Computed values

Crystal	Case	Functional	Remark	Result
layered hexagonal (held flat) AlN with Mg on 12.5% of the cation sites and Hf on 12.5% of the cation sites, with the dopants confined to every second basal plane	no applied stress or strain, modeled with an Al36Mg6Hf6N48 cell	r2SCAN+rVV10	-	V per cation 21.09 Å³; c/a ratio 1.256
polar orthorhombic (Pca21) Hf0.5Zr0.5O2 with Ba on 6.25% of the cation sites and compensating vacancies on 3.12% of the O sites	(001) film at -2% biaxial strain, one quasi-random Hf15Zr15Ba2O62 cell, lowest unconstrained path found for polarization reversal in 32 formula units	r2SCAN+rVV10	-	V‡ per cation site 33.22 Å³; calculated energy band gap (at the transition state) 4.32 eV
Sc-doped polar orthorhombic Hf0.5Zr0.5O2 (Pca2₁) with Sc on 12.5% of cation sites and charge-compensating vacancies on 3.12% of O sites	on a (111) polar-phase template at +2% epitaxial strain, in its own energetically favored orientation, one Hf14Zr14Sc4O62 quasirandom configuration	r2SCAN+rVV10	the best-oriented polar phase is strongly distorted	V per cation 34.13 Å³; mean in-plane stress (tensile positive) 5.7 GPa
polar orthorhombic (Pca21) HfO2 with Ho on 6.25% of the cation sites and compensating vacancies on 1.56% of the O sites	stress-free, one quasi-random Hf30Ho2O63 cell	r2SCAN+rVV10	-	V per cation 33.48 Å³; mean polar displacement of the anions from their fluorite sites 0.273 angstrom
t-phase HfO2 (space group P42/nmc) with 3.12 cation% Ba and 3.12 cation% W	zero pressure, one Hf30BaWO64 SQS	r2SCAN+rVV10	the tetragonal cell is distorted, and is tetragonal only on average	V per cation 33.69 Å³
Mg-doped polar orthorhombic HfO2 (Pca2₁) with Mg on 6.25% of cation sites and charge-compensating vacancies on 3.12% of O sites	(111) film with εxx = εyy = -2% in the film plane, one Hf30Mg2O62 SQS supercell, all polar units switched together via the tetragonal phase	r2SCAN+rVV10	the tetragonal structure is distorted	V‡ per cation site 32.64 Å³; calculated energy band gap (at the transition state) 4.58 eV
zinc blende Al0.67Sc0.33N with Zn on 8.33% of the cation sites and Hf on 8.33% of the cation sites	stress-free, one quasi-random Al24Sc16Hf4Zn4N48 cell	r2SCAN+rVV10	-	V per cation 24.26 Å³
HfO2:Ce (Pca2₁, Ce on 12.5% of cation sites)	biaxially strained (+2%) (111) film, single Hf28Ce4O64 SQS, coherent polarization reversal by exchange of the polar and nonpolar spacer layers	r2SCAN+rVV10	another path to the same state is lower	V‡ per cation site 36.39 Å³; calculated energy band gap (at the transition state) 2.39 eV